Relaxed structures from a DFT study of interstitial Ar at the 30° Shockley partial in Si (Fd-3m)

They can include metastable forms and reference structures, such as a clean host or a free molecule. Learned potentials proposed many of the starting structures, and made any amorphous part.

The defect in the perfect supercell (ArSi576), relaxed in r2SCAN:
577
Lattice="20.0042 -18.8602 0 20.0042 18.8602 0 0 0 15.3993" pbc="T T T"
Si 20.003 -16.499 0.001
Si 22.225 -15.718 0.002
Si 22.228 -13.359 0.002
Si 15.566 -13.33 0.002
Si 17.791 -12.556 0.001
Si 24.451 -12.579 0.001
Si 11.113 -10.201 0
Si 17.79 -10.203 0
Si 24.452 -10.217 0.003
Si 13.338 -9.421 0
Si 20.014 -9.424 -0.001
Si 26.676 -9.439 -0.001
Si 13.338 -7.067 0
Si 20.016 -7.07 -0.001
Si 8.886 -6.284 0
Si 15.564 -6.287 0
Si 8.886 -3.93 -0.001
Si 15.564 -3.932 0
Si 22.239 -3.928 -0.001
Si 17.789 -3.151 0
Si 4.434 -3.147 -0.001
Si 11.112 -3.149 0
Si 24.461 -3.139 -0.001
Si 4.436 -0.792 -0.001
Si 11.112 -0.795 0
Si 17.788 -0.796 0
Si 24.456 -0.781 0
Si 37.781 -0.779 -0.001
Si 6.66 -0.013 0
Si 13.338 -0.015 0
Si 20.009 -0.005 0
Si 26.675 0.014 0.003
Si 33.346 0.067 0.01
Si 6.659 2.34 0.001
Si 13.338 2.339 0.001
Si 20.007 2.353 0
Si 26.672 2.372 0.002
Si 33.348 2.413 0.008
Si 8.884 3.114 0.003
Si 15.565 3.115 0.002
Si 22.228 3.143 0
Si 28.887 3.179 0.006
Si 35.575 3.18 0.003
Si 8.879 5.464 0.003
Si 15.566 5.467 0.006
Si 22.226 5.501 0
Si 28.889 5.53 0.002
Si 11.107 6.231 0.009
Si 17.781 6.272 0.002
Si 24.446 6.292 0
Si 31.116 6.305 0.001
Si 11.108 8.577 0.009
Si 17.779 8.63 0.003
Si 24.445 8.649 0
Si 19.998 9.425 0
Si 26.666 9.44 0
Si 19.994 11.783 -0.001
Si 26.665 11.795 0
Si 22.216 12.572 -0.001
Si 20.001 18.86 0.003
Si 31.064 -2.882 0.092
Si 31.072 -0.574 0.079
Si 13.38 9.23 0.075
Si 13.39 11.541 0.085
Si 18.894 -15.709 1.926
Si 18.895 -13.352 1.925
Si 25.56 -13.367 1.925
Si 14.451 -12.553 1.928
Si 21.118 -12.571 1.926
Si 14.451 -10.2 1.926
Si 21.119 -10.214 1.926
Si 27.785 -10.229 1.923
Si 9.999 -9.42 1.925
Si 16.676 -9.422 1.925
Si 23.342 -9.431 1.926
Si 9.999 -7.065 1.925
Si 16.678 -7.068 1.925
Si 23.353 -7.072 1.921
Si 30.012 -7.093 1.92
Si 12.225 -6.285 1.925
Si 18.903 -6.288 1.924
Si 25.579 -6.287 1.917
Si 32.227 -6.302 1.882
Si 5.547 -3.928 1.923
Si 12.226 -3.931 1.925
Si 18.904 -3.934 1.924
Si 25.579 -3.926 1.92
Si 32.23 -3.91 1.883
Si 14.451 -3.151 1.925
Si 7.772 -3.148 1.925
Si 21.125 -3.145 1.924
Si 27.806 -3.14 1.913
Si 34.447 -3.123 1.922
Si 1.108 -0.786 1.925
Si 7.774 -0.794 1.925
Si 14.451 -0.796 1.925
Si 21.122 -0.788 1.925
Si 27.784 -0.771 1.929
Si 34.448 -0.761 1.923
Si 3.33 -0.002 1.925
Si 9.999 -0.016 1.926
Si 16.676 -0.016 1.926
Si 23.343 0.002 1.926
Si 36.673 0.013 1.923
Si 9.999 2.337 1.928
Si 16.677 2.338 1.928
Si 3.332 2.355 1.926
Si 23.34 2.359 1.926
Si 36.675 2.371 1.925
Si 5.554 3.136 1.925
Si 12.225 3.112 1.93
Si 18.895 3.134 1.926
Si 25.56 3.153 1.928
Si 32.226 3.181 1.935
Si 12.228 5.463 1.935
Si 18.894 5.492 1.927
Si 25.559 5.51 1.926
Si 32.229 5.532 1.93
Si 7.779 6.273 1.925
Si 21.114 6.284 1.926
Si 27.777 6.307 1.928
Si 21.111 8.642 1.925
Si 27.778 8.661 1.926
Si 10.006 9.405 1.922
Si 16.669 9.415 1.929
Si 23.332 9.432 1.925
Si 16.649 11.783 1.912
Si 23.329 11.789 1.924
Si 18.876 12.57 1.92
Si 25.551 12.578 1.923
Si 18.876 14.931 1.917
Si 21.102 15.716 1.921
Si 29.964 0.122 1.999
Si 29.984 2.453 1.962
Si 14.469 6.195 1.96
Si 14.488 8.526 1.996
Si 20 -18.858 3.849
Si 20.003 -16.5 3.85
Si 22.226 -15.717 3.85
Si 22.228 -13.36 3.85
Si 17.783 -12.568 3.85
Si 24.451 -12.577 3.85
Si 17.785 -10.211 3.85
Si 24.454 -10.219 3.849
Si 20.009 -9.43 3.85
Si 26.678 -9.436 3.848
Si 20.015 -7.074 3.848
Si 26.681 -7.077 3.845
Si 8.885 -6.283 3.849
Si 15.564 -6.287 3.85
Si 22.239 -6.288 3.847
Si 28.904 -6.291 3.843
Si 8.886 -3.929 3.85
Si 15.565 -3.933 3.849
Si 22.239 -3.931 3.848
Si 28.904 -3.931 3.843
Si 35.555 -3.925 3.844
Si 17.791 -3.155 3.849
Si 4.435 -3.143 3.848
Si 24.463 -3.143 3.847
Si 31.122 -3.141 3.83
Si 4.441 -0.787 3.85
Si 17.79 -0.801 3.848
Si 37.781 -0.78 3.848
Si 6.665 -0.005 3.85
Si 20.009 -0.006 3.85
Si 6.666 2.352 3.85
Si 22.228 3.143 3.85
Si 35.562 3.154 3.85
Si 8.892 5.49 3.85
Si 22.226 5.501 3.85
Si 11.117 8.628 3.85
Si 24.445 8.65 3.85
Si 13.338 9.416 3.85
Si 26.664 9.446 3.848
Si 13.331 11.787 3.828
Si 19.992 11.787 3.847
Si 26.663 11.799 3.848
Si 15.551 12.575 3.842
Si 22.215 12.574 3.848
Si 22.216 14.932 3.847
Si 17.773 15.721 3.846
Si 15.559 -13.349 3.85
Si 11.112 -10.198 3.852
Si 13.337 -9.42 3.851
Si 13.338 -7.066 3.85
Si 11.112 -3.15 3.85
Si 11.113 -0.796 3.851
Si 24.451 -0.784 3.853
Si 31.116 -0.77 3.851
Si 13.338 -0.018 3.852
Si 26.67 0.006 3.854
Si 33.337 0.016 3.85
Si 13.341 2.335 3.855
Si 20.008 2.351 3.85
Si 26.67 2.368 3.853
Si 33.338 2.375 3.851
Si 8.89 3.132 3.85
Si 15.571 3.099 3.865
Si 28.876 3.201 3.879
Si 15.577 5.446 3.878
Si 28.883 5.547 3.866
Si 11.116 6.269 3.851
Si 17.784 6.276 3.853
Si 24.446 6.293 3.85
Si 31.114 6.309 3.855
Si 17.784 8.638 3.853
Si 20.003 9.428 3.852
Si 18.892 -15.713 5.774
Si 18.894 -13.356 5.774
Si 25.562 -13.364 5.774
Si 14.447 -12.564 5.774
Si 21.117 -12.573 5.774
Si 14.449 -10.208 5.774
Si 21.12 -10.216 5.774
Si 27.788 -10.223 5.774
Si 9.997 -9.415 5.775
Si 16.673 -9.427 5.774
Si 23.344 -9.432 5.774
Si 9.999 -7.063 5.775
Si 16.677 -7.072 5.774
Si 23.348 -7.074 5.773
Si 30.012 -7.08 5.77
Si 12.225 -6.285 5.775
Si 18.902 -6.291 5.774
Si 25.571 -6.289 5.772
Si 32.232 -6.29 5.766
Si 5.548 -3.926 5.773
Si 12.226 -3.932 5.775
Si 18.904 -3.936 5.774
Si 25.572 -3.93 5.773
Si 32.227 -3.925 5.767
Si 14.451 -3.154 5.775
Si 7.773 -3.145 5.774
Si 21.127 -3.147 5.774
Si 27.794 -3.142 5.773
Si 34.447 -3.136 5.77
Si 1.106 -0.784 5.773
Si 7.777 -0.789 5.774
Si 14.453 -0.801 5.775
Si 21.119 -0.79 5.775
Si 27.788 -0.782 5.775
Si 34.447 -0.776 5.773
Si 3.33 0 5.774
Si 10.001 -0.008 5.774
Si 16.681 -0.031 5.777
Si 23.338 0 5.776
Si 30.009 0.009 5.778
Si 36.671 0.007 5.774
Si 10.002 2.348 5.774
Si 16.686 2.317 5.779
Si 3.332 2.357 5.774
Si 23.337 2.358 5.776
Si 30.004 2.374 5.776
Si 36.672 2.365 5.774
Si 5.556 3.139 5.774
Si 12.227 3.127 5.775
Si 18.897 3.134 5.776
Si 25.556 3.15 5.777
Si 32.226 3.16 5.775
Si 12.228 5.484 5.775
Si 18.897 5.494 5.776
Si 25.556 5.51 5.776
Si 32.227 5.517 5.775
Si 7.782 6.279 5.774
Si 14.449 6.272 5.776
Si 21.117 6.285 5.775
Si 27.767 6.328 5.779
Si 14.445 8.637 5.777
Si 21.116 8.644 5.776
Si 27.773 8.676 5.777
Si 10.007 9.421 5.773
Si 16.666 9.427 5.775
Si 23.335 9.434 5.775
Si 16.66 11.786 5.772
Si 23.328 11.791 5.774
Si 18.883 12.574 5.773
Si 25.551 12.58 5.774
Si 18.884 14.933 5.772
Si 21.107 15.718 5.773
Si 20.001 -18.857 7.698
Si 20.003 -16.5 7.699
Si 22.226 -15.717 7.698
Si 22.228 -13.36 7.698
Si 15.559 -13.349 7.698
Si 17.783 -12.568 7.698
Si 24.451 -12.577 7.699
Si 11.111 -10.2 7.698
Si 17.785 -10.212 7.698
Si 24.453 -10.219 7.698
Si 13.337 -9.421 7.698
Si 20.009 -9.43 7.698
Si 26.677 -9.436 7.699
Si 13.338 -7.067 7.699
Si 20.014 -7.074 7.699
Si 26.68 -7.077 7.698
Si 8.885 -6.282 7.7
Si 15.564 -6.288 7.699
Si 22.238 -6.288 7.699
Si 28.902 -6.292 7.696
Si 8.886 -3.928 7.699
Si 15.565 -3.934 7.7
Si 22.239 -3.931 7.7
Si 28.903 -3.931 7.701
Si 35.557 -3.925 7.696
Si 17.791 -3.156 7.701
Si 4.436 -3.142 7.699
Si 11.112 -3.149 7.699
Si 24.462 -3.144 7.7
Si 31.122 -3.139 7.704
Si 4.441 -0.786 7.698
Si 11.113 -0.795 7.698
Si 17.791 -0.804 7.703
Si 24.453 -0.785 7.698
Si 31.115 -0.771 7.704
Si 37.782 -0.78 7.699
Si 6.665 -0.005 7.698
Si 13.339 -0.017 7.697
Si 20.009 -0.007 7.7
Si 26.673 0.003 7.699
Si 33.337 0.015 7.697
Si 13.341 2.337 7.696
Si 6.667 2.352 7.698
Si 20.008 2.351 7.7
Si 26.672 2.365 7.699
Si 33.338 2.374 7.698
Si 8.891 3.133 7.698
Si 15.568 3.108 7.689
Si 22.228 3.143 7.701
Si 28.881 3.187 7.682
Si 35.562 3.154 7.699
Si 8.892 5.49 7.699
Si 15.572 5.459 7.682
Si 22.226 5.501 7.701
Si 28.885 5.537 7.689
Si 11.116 6.27 7.698
Si 17.782 6.279 7.699
Si 24.445 6.293 7.7
Si 31.114 6.307 7.696
Si 11.118 8.629 7.697
Si 17.781 8.641 7.699
Si 24.445 8.65 7.7
Si 13.338 9.417 7.704
Si 20.001 9.429 7.698
Si 26.663 9.448 7.703
Si 13.332 11.785 7.704
Si 19.993 11.788 7.699
Si 26.663 11.801 7.701
Si 15.551 12.576 7.701
Si 22.216 12.575 7.699
Si 22.217 14.932 7.699
Si 17.775 15.721 7.698
Si 18.894 -15.71 9.623
Si 18.895 -13.353 9.623
Si 25.56 -13.367 9.623
Si 14.45 -12.556 9.621
Si 21.117 -12.572 9.622
Si 14.451 -10.202 9.623
Si 21.119 -10.215 9.622
Si 27.784 -10.229 9.624
Si 9.999 -9.42 9.624
Si 16.676 -9.424 9.623
Si 23.341 -9.432 9.622
Si 9.999 -7.065 9.624
Si 16.678 -7.069 9.624
Si 23.351 -7.074 9.625
Si 30.008 -7.093 9.618
Si 12.225 -6.285 9.624
Si 18.903 -6.29 9.625
Si 25.576 -6.29 9.627
Si 32.221 -6.293 9.636
Si 5.547 -3.927 9.624
Si 12.225 -3.931 9.623
Si 18.904 -3.935 9.626
Si 25.576 -3.929 9.627
Si 32.237 -3.92 9.638
Si 14.451 -3.151 9.624
Si 7.773 -3.147 9.624
Si 21.126 -3.146 9.624
Si 27.803 -3.146 9.634
Si 34.451 -3.123 9.618
Si 1.109 -0.785 9.622
Si 7.774 -0.793 9.623
Si 14.451 -0.796 9.624
Si 21.123 -0.789 9.625
Si 27.788 -0.777 9.624
Si 34.45 -0.762 9.623
Si 3.331 -0.002 9.622
Si 9.999 -0.014 9.622
Si 16.676 -0.016 9.623
Si 23.343 0.001 9.624
Si 36.675 0.013 9.624
Si 29.978 0.091 9.58
Si 10 2.339 9.621
Si 16.676 2.338 9.621
Si 3.332 2.355 9.623
Si 23.341 2.359 9.624
Si 29.99 2.429 9.6
Si 36.675 2.371 9.624
Si 5.555 3.136 9.623
Si 12.226 3.116 9.619
Si 18.895 3.135 9.624
Si 25.56 3.152 9.623
Si 32.226 3.176 9.616
Si 12.228 5.467 9.615
Si 18.894 5.492 9.623
Si 25.559 5.509 9.624
Si 32.229 5.528 9.62
Si 14.463 6.218 9.601
Si 7.779 6.273 9.623
Si 21.113 6.285 9.624
Si 27.777 6.307 9.621
Si 14.473 8.557 9.582
Si 21.111 8.643 9.624
Si 27.778 8.661 9.623
Si 10.005 9.406 9.623
Si 16.666 9.421 9.623
Si 23.332 9.433 9.625
Si 16.653 11.789 9.631
Si 23.329 11.79 9.624
Si 18.879 12.573 9.625
Si 25.55 12.579 9.625
Si 18.879 14.934 9.627
Si 21.104 15.717 9.624
Si 20.003 -18.858 11.545
Si 20.004 -16.497 11.547
Si 22.226 -15.718 11.547
Si 22.227 -13.359 11.547
Si 15.564 -13.334 11.546
Si 17.79 -12.559 11.548
Si 24.45 -12.58 11.547
Si 11.113 -10.201 11.549
Si 17.789 -10.205 11.548
Si 24.451 -10.219 11.545
Si 13.338 -9.421 11.548
Si 20.014 -9.426 11.549
Si 26.674 -9.444 11.549
Si 13.338 -7.067 11.549
Si 20.016 -7.071 11.549
Si 8.886 -6.284 11.549
Si 15.564 -6.287 11.549
Si 22.24 -6.285 11.549
Si 8.886 -3.929 11.549
Si 15.564 -3.932 11.549
Si 22.239 -3.928 11.549
Si 17.789 -3.151 11.549
Si 4.434 -3.146 11.549
Si 11.112 -3.149 11.549
Si 24.461 -3.14 11.548
Si 31.079 -2.992 11.47
Si 4.436 -0.791 11.549
Si 11.112 -0.795 11.548
Si 17.788 -0.796 11.549
Si 24.457 -0.782 11.549
Si 37.784 -0.773 11.549
Si 31.09 -0.655 11.5
Si 6.661 -0.012 11.548
Si 13.337 -0.015 11.548
Si 20.009 -0.005 11.549
Si 26.676 0.013 11.547
Si 33.345 0.054 11.54
Si 6.66 2.342 11.548
Si 13.338 2.339 11.548
Si 20.007 2.353 11.549
Si 26.673 2.371 11.548
Si 33.344 2.404 11.541
Si 8.885 3.118 11.546
Si 15.565 3.114 11.547
Si 22.228 3.143 11.549
Si 28.887 3.18 11.542
Si 35.572 3.174 11.546
Si 8.882 5.47 11.546
Si 15.567 5.466 11.542
Si 22.226 5.501 11.549
Si 28.889 5.531 11.547
Si 11.111 6.24 11.54
Si 17.781 6.273 11.547
Si 24.446 6.292 11.549
Si 31.116 6.305 11.548
Si 11.108 8.589 11.54
Si 17.778 8.632 11.546
Si 24.445 8.649 11.549
Si 13.363 9.307 11.504
Si 19.998 9.426 11.549
Si 26.666 9.44 11.549
Si 13.377 11.646 11.469
Si 19.994 11.784 11.548
Si 26.665 11.795 11.549
Si 22.216 12.572 11.549
Si 22.214 14.929 11.549
Si 26.694 -7.077 11.553
Si 28.928 -6.306 11.555
Si 28.918 -3.927 11.569
Si 35.533 -3.914 11.552
Si 15.541 12.571 11.566
Si 17.762 15.72 11.552
Si 18.921 -15.675 13.474
Si 25.53 -13.406 13.474
Si 18.912 -13.327 13.474
Si 14.451 -12.556 13.474
Si 21.132 -12.557 13.474
Si 27.713 -10.322 13.475
Si 14.451 -10.202 13.474
Si 21.129 -10.204 13.474
Si 9.999 -9.42 13.474
Si 16.676 -9.423 13.474
Si 23.351 -9.424 13.473
Si 29.916 -7.281 13.465
Si 9.999 -7.066 13.474
Si 16.677 -7.068 13.474
Si 23.356 -7.068 13.473
Si 12.225 -6.285 13.474
Si 18.902 -6.287 13.474
Si 25.58 -6.282 13.472
Si 5.548 -3.929 13.473
Si 12.225 -3.931 13.474
Si 18.902 -3.932 13.474
Si 25.574 -3.924 13.473
Si 14.451 -3.15 13.474
Si 7.773 -3.148 13.474
Si 21.125 -3.144 13.474
Si 27.791 -3.122 13.474
Si 34.538 -2.959 13.467
Si 32.228 -2.576 13.457
Si 1.098 -0.793 13.473
Si 7.774 -0.793 13.474
Si 14.451 -0.796 13.474
Si 21.122 -0.787 13.474
Si 27.789 -0.761 13.475
Si 34.518 -0.632 13.474
Si 3.32 -0.014 13.474
Si 9.999 -0.014 13.474
Si 16.676 -0.016 13.474
Si 23.344 0.002 13.474
Si 29.997 0.064 13.474
Si 36.737 0.097 13.475
Si 3.317 2.339 13.474
Si 9.999 2.341 13.474
Si 16.676 2.338 13.474
Si 23.341 2.36 13.474
Si 29.996 2.411 13.472
Si 36.708 2.433 13.474
Si 5.536 3.108 13.474
Si 12.225 3.119 13.474
Si 18.895 3.135 13.474
Si 25.561 3.152 13.474
Si 32.23 3.172 13.473
Si 12.225 5.472 13.473
Si 18.893 5.492 13.474
Si 25.559 5.509 13.474
Si 32.23 5.526 13.474
Si 7.742 6.205 13.474
Si 14.457 6.236 13.472
Si 21.113 6.284 13.474
Si 27.777 6.307 13.474
Si 14.458 8.584 13.474
Si 21.11 8.642 13.474
Si 27.778 8.661 13.474
Si 9.926 9.258 13.473
Si 16.667 9.406 13.474
Si 23.332 9.431 13.474
Si 12.232 11.22 13.454
Si 16.665 11.766 13.472
Si 23.329 11.788 13.473
Si 18.882 12.568 13.473
Si 25.552 12.576 13.474
Si 18.874 14.926 13.472
Si 21.099 15.711 13.473
Ar 32.161 -5.108 13.819
Si 26.702 -7.069 15.389
Si 22.24 -6.285 15.397
Si 28.939 -6.294 15.382
Si 28.932 -3.906 15.376
Si 35.521 -3.926 15.386
Si 15.525 12.551 15.375
Si 22.214 14.928 15.397
Si 17.753 15.712 15.39
